Crystal & System & Theory & Remark & Result \\
\hline
dimerized Si(100)-(2×1) with one terminal Si-Cl bond per dimer atom & etch step Cl2(g) → Cl (held as an anion, near the surface but with no covalent bond to it) + Cl (on the site's own Si and its neighbour Si), with the surface's Si-Si parted (the first reaction of Cl2 near the Si-Ge back bond of (*Ge)(*Si)(*SiCl)SiCl; Ge in place of one of the site's Si neighbours), 1.18 nm² surface cell & RPBE//r²SCAN+rVV10 & not checked against measurements & adsorption energy ΔE$_{ads}$ of the unreacted species (more negative = more strongly bound) 0.12 eV; relative energy of the product (separated reactants = 0) 0.83 eV \\
otherwise H-covered 4H-SiC(11-20) & reaction N2(g) → N2* (addition to dangling bonds; one N atom bonds to each site) at two top atoms that face each other across a trough (bare Si and bare C), 1.07 nm² cell & RPBE//r²SCAN+rVV10 & not checked against measurements; one of the step's bonds has already formed & E$_{ads}$ of the unreacted molecule (negative = bound) 0.05 eV \\
chlorinated rutile TiO2(110), with 2.6 terminal Cl and 2.6 bridging Cl per nm² & etch step *TiCl2 + HF(g) → *TiCl2-F + H (on 1 O), where F is shared with Ti (HF splitting its H-F bond), at a site where one Ti atom starts bonded to O at 1.83, O at 1.84, O at 1.96, O at 2.01, Cl at 2.47, Cl at 2.50 Å, 1.15 nm² cell & rev-vdW-DF2//r²SCAN+rVV10 & not checked against measurements; includes the strain of a crowded layer; sensitive to the slab's thickness & adsorption energy E$_{ads}$ prior to reaction, with negative values for exothermic adsorption -0.80 eV \\
amorphous SiO2 with 4.1 OH per nm² & etch step (*O)3SiF + HF(g) → (*O)2SiF2 + *OH (HF breaking the Si-O back bond), at a site where one Si atom starts bonded to F at 1.58, O at 1.60, O at 1.61, O at 1.63 Å, 1.45 nm² cell & rev-vdW-DF2//r²SCAN+rVV10 & not checked against measurements; one patch of a glass that a learned potential made; one site of one small amorphous model; the reference surface relaxed to a lower form; the surface is metastable, as it has a lower form & adsorption energy E$_{ads}$ prior to reaction, with negative values for exothermic adsorption -0.53 eV \\
MgF2(110) & ligand transfer F* + TiCl4 → Cl* + TiFCl3, which hands Cl to a top Mg atom (originally bonded to 5 F), 1.58 nm² cell & ωB97M-V//r²SCAN+rVV10 & not checked against measurements & adsorption energy E$_{ads}$ prior to reaction, with negative values for exothermic adsorption -1.46 eV \\
slab of Ge(111) whose top-layer atoms are each capped with one H & etch step (*Ge)GeH2Cl + H2O(g) → *GeH + GeH2Cl(OH)(g) (H2O breaking the last Ge-Ge back bond), 1.25 nm² surface cell & HSE06-D3(BJ)//r²SCAN+rVV10 with a CCSD(T) cluster correction & not checked against measurements & adsorption energy ΔE$_{ads}$ of the unreacted species (more negative = more strongly bound) -0.20 eV; reaction energy from separated reactants to separated products 0.51 eV; ΔE (separated reactants → adsorbed products) 0.25 eV; desorption energy E$_{des}$ of the volatile product 0.26 eV \\
clean InAs(001)-β2(2×4) & reaction PH2C(CH3)3(g) → PHC(CH3)3* + H* (dissociative adsorption) at the two atoms of one dimer (bare As and bare As), the dimer is a top one, 2.96 nm² cell & r²SCAN+rVV10 & not checked against measurements; the adsorbed state is at another site & E$_{ads}$ of the unreacted molecule (negative = bound) -1.16 eV \\
β-Si$_{3}$N$_{4}$(0001) with 6.0 × 10¹⁴ NH$_{2}$/cm² and 6.0 × 10¹⁴ NH/cm² & etch step (*N)2(*NH)Si(OH) + HCl(g) → (*N)2SiCl(OH)···*NH2 (HCl adding across the Si-N back bond (to *NH)), 1.50 nm² surface cell & RPBE//r²SCAN+rVV10 & not checked against measurements; a proton is already shared or passed in the adsorbed state & adsorption energy ΔE$_{ads}$ of the unreacted species (more negative = more strongly bound) -0.41 eV \\
otherwise hydrogen-covered InN(0001) surface & reaction GaCl3(g) + NH2* → NH(GaCl2)* + HCl(g) (exchange with a surface group; the two bonds swap partners) at a surface In atom, H-covered to 0.75 monolayer, next to an H-covered In, 1.30 nm² periodic surface cell & HSE06-D3(BJ)//r²SCAN+rVV10 & not checked against measurements; the surface rearranged as it relaxed & E$_{ads}$ of the unreacted molecule (negative = bound) -2.51 eV \\
bare GaN(10$\bar{1}$0) surface & reaction NH3(g) → NH2* + H* (dissociative adsorption; NH2 goes to the B atom and H to the N atom) at two bonded surface atoms (bare B and bare N), 1.32 nm² surface cell & rev-vdW-DF2//r²SCAN+rVV10 & not checked against measurements; the adsorbed state is at another site & E$_{ads}$ of the unreacted molecule (negative = bound) -1.58 eV \\
H-covered Si(001)-2×1 & reaction CH3(g) + H* → CH4(g) (abstraction by a radical) at a surface Ge atom next to Ge, 2.36 nm² cell & HSE06-D3(BJ)//r²SCAN+rVV10 with a CCSD(T) cluster correction & not checked against measurements & binding energy of the reactant to the surface (negative if bound) -0.13 eV; reaction energy from separated reactants to separated products -1.48 eV; energy of the adsorbed products relative to the separated reactants, prior to desorption -1.61 eV; volatile by-product desorption energy 0.14 eV \\
amorphous AlOF & ligand transfer F* + Hhfac → hfac* + HF, which hands hfac to a top Al atom (originally bonded to 4 F and 2 O), 1.39 nm² cell & r²SCAN+rVV10 & not checked against measurements; one site of one small amorphous model; the starting site has a lower form & adsorption energy E$_{ads}$ prior to reaction, with negative values for exothermic adsorption -1.55 eV; reaction energy from the separated reactants to the separated products -0.13 eV \\
fluorinated (111)-oriented slab of bixbyite Y$_{2}$O$_{3}$ with 3.1 × 10¹⁴ fluorine atoms per cm² & ligand transfer F* + SiCl2(CH3)2 → Cl* + SiFCl(CH3)2, which hands Cl to a top Y atom (originally bonded to 3 O and 3 F), 1.94 nm² surface cell & r²SCAN+rVV10 & not checked against measurements; the reagent may bind far more strongly at the surface's O & adsorption energy E$_{ads}$ prior to reaction, with negative values for exothermic adsorption -0.77 eV \\
hydroxyl-covered β-Ga$_{2}$O$_{3}$(010) surface bearing 5.8 terminal and 5.8 bridging OH groups nm⁻² & reaction O-H* + GaBr3 → O-GaBr2* + HBr (first ligand exchange), 1.37 nm² surface cell & HSE06-D3(BJ)//r²SCAN+rVV10 & not checked against measurements & E$_{ads}$ of the unreacted molecule (negative = bound) -1.95 eV; reaction energy from separated reactants to separated products -0.68 eV; energy of the separated products relative to the separated reactants, at the best site found -1.25 eV; ΔE$_{rxn}$ from the separated reactants to the adsorbed products, prior to desorption -1.12 eV; energy of desorption of the gaseous product 0.44 eV \\
amorphous HfF4 & ligand transfer F* + SnCl4 → Cl* + SnFCl3, which hands Cl to a top Hf atom (originally bonded to 6 F), 1.39 nm² cell & ωB97M-V//r²SCAN+rVV10 & not checked against measurements; one site of one small amorphous model & adsorption energy E$_{ads}$ prior to reaction, with negative values for exothermic adsorption -0.86 eV; reaction energy from the separated reactants to the separated products 0.53 eV; ΔE$_{rxn}$ (separated reactants → adsorbed products, before desorption) -0.51 eV; ΔE$_{des}$ of the gaseous product 1.04 eV \\
sixfold-coordinated site on the α-AlF$_{3}$ (01$\bar{1}$2) surface & ligand transfer F* + B(CH3)3 → CH3* + BF(CH3)2, which hands CH3 to a top Al atom (originally bonded to 6 F), 1.92 nm² surface cell & r²SCAN+rVV10 & not checked against measurements & adsorption energy E$_{ads}$ prior to reaction, with negative values for exothermic adsorption -0.74 eV; reaction energy from the separated reactants to the separated products 0.52 eV; ΔE$_{rxn}$ (separated reactants → adsorbed products, before desorption) -0.84 eV; ΔE$_{des}$ of the gaseous product 1.36 eV \\